We ran DFT-r2SCAN on UReB$_4$ (No. 10) and found that its calculated E$_{gap}$ is 0.00 eV.
We ran DFT-r2SCAN on Fe2Au (I4/mmm) and found that its maximum on-site magnetic moment is 2.99 μB, its magnetization is 0.00 T, its spin polarization ratio at the Fermi energy (absolute value) is 0.00 % and its energy by which FM order is favored over the best competing order is -10 meV per magnetic atom.
When Li$_2$Hg$_3$Cd$_6$SnTe$_4$Se$_8$ (No. 81) is calculated with DD-RSH-CAM with spin-orbit coupling, the calculated E$_{gap}$ is 1.35 eV.
When MgSeO$_3$·3H$_2$O (No. 198) is calculated with DFT-r2SCAN, the magnetization M is 0.00 Bohr magnetons per atom.
When Na$_2$HgCl$_4$ (No. 227) is calculated with r2SCAN+rVV10, the ρ$_{calc}$ is 3.65 g/cm^3, the ΔE vs. competing phases is 29 meV atom⁻¹ and the cohesive energy E$_c$ is 2.74 eV per atom.
We ran DFT-HSE06 on ScZr$_4$Ir$_2$Cu$_3$Sn$_5$ (No. 5) and found that its calculated minimum direct energy gap is 0.65 eV and its calculated SOC-corrected band gap is 0.28 eV.
We ran r2SCAN+rVV10 on the (11$\bar{1}$) facet of Cs$_2$ThCl$_4$F$_2$ (No. 12) and found that its E$_{surf}$ is 0.24 J/m^2.
When the (10$\bar{1}$7) facet of NiAl$_2$TiO$_6$ (No. 146) is calculated with r2SCAN+U, the E$_{surf}$ is 1.56 J/m^2.
We ran r2SCAN+rVV10 on Cs$_2$Ga$_2$Te$_5$ (No. 15) and found that its ΔH$_f$ is -0.78 eV per atom.
We ran r2SCAN+rVV10 on KGaGeSe$_4$ (No. 82) and found that its volume is 28.9 Å^3/atom.
We ran DFT-PBEsol on the (111) facet of La$_2$Tm$_3$Ru$_2$ (No. 15) and found that its vacuum work function is 2.81 eV.
In experiments on CdSO4 (Pmn21), the formation enthalpy is -926.17 kJ/mol (298 K). When alpha-CdSO4 is calculated with r2SCAN+rVV10, the ΔH$_f$ is -1.58 eV per atom.
When TlGd$_4$Al$_3$Ta$_2$O$_{16}$ (No. 15) is calculated with r2SCAN+rVV10, the ρ$_{calc}$ is 8.20 g/cm^3, the ΔE vs. competing phases is 25 meV atom⁻¹ and the cohesive energy E$_c$ is 6.97 eV per atom.
When Na$_7$Be$_8$MnSiO$_4$(AsO$_4$)$_7$ (No. 1) is calculated with DFT-HSE06, the calculated E$_{gap}$ is 5.21 eV.
We ran r2SCAN+rVV10 on PbICl (No. 62) and found that its bulk modulus K is 26 GPa.
When LiNi$_4$CrO$_6$ (No. 12) is calculated with r2SCAN+U+rVV10, the volume is 8.9 Å^3/atom.
When Co$_{24}$Al$_5$ (No. 217) is calculated with DFT-r2SCAN, the ΔH$_f$ is -0.10 eV per atom.
When Na$_2$(NO$_2$)(NO$_3$) (No. 5) is calculated with DFT-HSE06, the calculated E$_{gap}$ is 4.69 eV.
When Ir$_4$Cu$_2$Ga$_9$ (No. 116) is calculated with DFT-r2SCAN, the ΔH$_f$ is -0.30 eV per atom.
When Ge$_6$Si$_6$PoS$_{23}$ (No. 1) is calculated with G0W0 with the Bethe-Salpeter equation (from r2SCAN), the calculated optical gap E$_{opt}$ from G_0W_0 plus the Bethe-Salpeter equation is 2.55 eV and the calculated exciton binding energy included in the optical gap is 0.45 eV.
When the (001) facet of TlCaPb$_2$SnV$_3$O$_{12}$ (No. 2) (slab: large) is calculated with the study of adsorption in HSE06+D4 (starting from r2SCAN's structures), the adsorption energy E$_{ads}$ of OH calculated using HSE06 with the D4 dispersion correction is 1.42 eV.
When the (100) facet of δ-Y$_2$Si$_2$O$_7$ (No. 62) is calculated with DFT-r2SCAN, the E$_{surf}$ is 1.07 J/m^2.
When K$_3$GeTe$_3$ (No. 15) is calculated with r2SCAN+rVV10, the shear modulus is 10 GPa and the elastic modulus is 24 GPa.
When Mg$_3$NiO$_4$ (No. 221) is calculated with r2SCAN+U+rVV10, without spin-orbit coupling, averaged at 300 K, over all directions, the average hole effective mass is 1.64 m_e.